Crystal  Symmetry  Case  Method  Remark  Result
TaNbIr₆  P6̄m2, No. 187  +4.5% biaxial strain in (0001), no Poisson relaxation  SevenNet-0 (machine-learned potential)  -  strain energy E_s 107.4 meV atom⁻¹; mean in-plane stress (negative in compression) 21.78 GPa
pyrite palladium diselenide  -  uniaxially strained by +2% along [010], zero transverse strain  MACE-MPA-0 (machine-learned potential)  -  strain energy E_s 2.079 meV atom⁻¹; σ_uniaxial (tensile > 0) 1.523 GPa
ZnNi5  Cmmm  -1.5% uniaxial strain along [100]  PET-OMat-S (machine-learned potential)  -  strain energy E_s 0.986 meV atom⁻¹; σ_uniaxial (tensile > 0) -1.844 GPa
HgZn3S2Se2  R3m  +1% biaxial strain in the (0001) plane  r2SCAN meta-GGA  -  strain energy E_s 1.592 meV atom⁻¹; mean in-plane stress (negative in compression) 1.181 GPa
YMn₃Ga₉  C2/m, No. 12  uniaxially strained by +3% along [001], zero transverse strain  GGA-PBEsol  doubtful  strain energy E_s 7.027 meV atom⁻¹
stannite-type Cu₂CdGeTe₄  -  +1.2% biaxial strain parallel to (001)  DFT-LDA  -  strain energy E_s 1.484 meV atom⁻¹; mean in-plane stress (negative in compression) 0.742 GPa
Si₄GeSn₃  P3m1, No. 156  -0.8% biaxial strain parallel to (0001)  GFN1-xTB (tight binding)  -  strain energy E_s 1.204 meV atom⁻¹; mean in-plane stress (negative in compression) -0.870 GPa
TaNbAs2  Imm2  -1.2% biaxial strain in the (001) plane  GGA-PBEsol  -  strain energy E_s 5.235 meV atom⁻¹; mean in-plane stress (negative in compression) -3.949 GPa
RhCo₃Ni₂Ga₆  I4/mmm, No. 139  +1.5% biaxial strain parallel to (110)  SevenNet-0 (machine-learned potential)  -  strain energy E_s 1.483 meV atom⁻¹; mean in-plane stress (negative in compression) 1.288 GPa
CrCo2Ge  Fm-3m  -4.5% biaxial strain in the (110) plane, other dimensions held  PET-OMat-S (machine-learned potential)  -  strain energy E_s 78.31 meV atom⁻¹; mean in-plane stress (negative in compression) -26.61 GPa
Mn₆GaGe  P4/mmm, No. 123  -2% biaxial strain parallel to (100)  PET-OMat-S (machine-learned potential)  -  strain energy E_s 3.407 meV atom⁻¹; mean in-plane stress (negative in compression) -2.532 GPa
coesite (silica)  -  -1.6% axial strain in the [001] direction  BKS (force field)  -  strain energy E_s 1.072 meV atom⁻¹; σ_uniaxial (tensile > 0) -1.851 GPa
Co₅In₂Ni  R3m, No. 160  -1% biaxial strain parallel to (101̄0)  PET-OMat-S (machine-learned potential)  -  strain energy E_s 1.435 meV atom⁻¹; mean in-plane stress (negative in compression) -1.643 GPa
In₂B₄PSb₅  P3m1, No. 156  +0.75% biaxial strain parallel to (0001)  rev-vdW-DF2  doubtful  strain energy E_s 1.042 meV atom⁻¹
HfTiMo₂O₁₀  P1̄, No. 2  uniaxially strained by +2.4% along [001], zero transverse strain  r2SCAN meta-GGA  -  strain energy E_s 6.809 meV atom⁻¹; σ_uniaxial (tensile > 0) 5.857 GPa
HfZrO4  I41/a  -0.5% biaxial strain in the (001) plane  MACE-MPA-0 (machine-learned potential)  -  strain energy E_s 0.979 meV atom⁻¹; mean in-plane stress (negative in compression) -2.739 GPa
ZrMoWO₈  Cm, No. 8  -0.75% axial strain in the [010] direction  SevenNet-0 (machine-learned potential)  -  strain energy E_s 0.213 meV atom⁻¹; σ_uniaxial (tensile > 0) -0.489 GPa
BaMg₂Si₂O₇  C2/c, No. 15  +4.5% biaxial strain parallel to (001)  PET-MAD-S 1.6 (machine-learned potential)  -  strain energy E_s 10.73 meV atom⁻¹; mean in-plane stress (negative in compression) 1.986 GPa
In₂SnS  I4̄2d, No. 122  +1.5% biaxial strain parallel to (001)  GAM  -  strain energy E_s 1.832 meV atom⁻¹; mean in-plane stress (negative in compression) 0.576 GPa
dibarium trisilicate  P2₁, No. 4  -0.75% biaxial strain parallel to (001)  r2SCAN meta-GGA  -  strain energy E_s 0.592 meV atom⁻¹; mean in-plane stress (negative in compression) -0.809 GPa
HfTi₇O₁₆  P1, No. 1  +2% axial strain in the [001] direction  PET-MAD-S 1.6 (machine-learned potential)  -  strain energy E_s 2.164 meV atom⁻¹; σ_uniaxial (tensile > 0) 3.283 GPa
CaSnC₂O₆  R3̄, No. 148  +3% biaxial strain in (0001), no Poisson relaxation  GGA-PBEsol  -  strain energy E_s 12.72 meV atom⁻¹; mean in-plane stress (negative in compression) 5.299 GPa
In₅Br₄I  C2/m, No. 12  applied [001]–[010] shear of +2.4%  WC  -  strain energy E_s 0.966 meV atom⁻¹; shear stress 0.366 GPa
Fe₂PtNi₉  Cmmm, No. 65  uniaxially strained by +3% along [001], zero transverse strain  GGA-PBEsol  doubtful  strain energy E_s 8.662 meV atom⁻¹
Ag₂PdSn  P2₁/m, No. 11  applied [010]–[100] shear of +1.5%  PET-OMAD-S (machine-learned potential)  -  strain energy E_s 0.141 meV atom⁻¹; shear stress 0.159 GPa
cubic perovskite strontium ferrate(IV)  Pm3̄m, No. 221  +1% biaxial strain parallel to (001)  PET-OMat-S (machine-learned potential)  -  strain energy E_s 1.854 meV atom⁻¹; mean in-plane stress (negative in compression) 2.461 GPa
BeZnSeTe  Pmm2, No. 25  -3% biaxial strain parallel to (010)  r2SCAN+D3(BJ)  -  strain energy E_s 18.28 meV atom⁻¹; mean in-plane stress (negative in compression) -4.274 GPa
Sb₄S₃  R3̄m, No. 166  -2% biaxial strain parallel to (0001)  r2SCAN+rVV10  -  strain energy E_s 4.641 meV atom⁻¹; mean in-plane stress (negative in compression) -1.482 GPa
Pb₃CdSSe₃  P4mm, No. 99  -1% biaxial strain parallel to (001)  vdW-DF2  -  strain energy E_s 2.185 meV atom⁻¹; mean in-plane stress (negative in compression) -1.105 GPa
W₃Au  Pm3̄n, No. 223  +1.6% axial strain in the [111] direction  EAM (force field)  -  strain energy E_s 3.818 meV atom⁻¹; σ_uniaxial (tensile > 0) 4.512 GPa
zinc oxide  P3m1, No. 156  +2.4% biaxial strain parallel to (0001)  PET-OMAD-S (machine-learned potential)  -  strain energy E_s 9.293 meV atom⁻¹; mean in-plane stress (negative in compression) 5.170 GPa
HfZr₃Se₁₂  Cm, No. 8  +1.5% axial strain in the [010] direction  rVV10  -  strain energy E_s 1.869 meV atom⁻¹; σ_uniaxial (tensile > 0) 1.597 GPa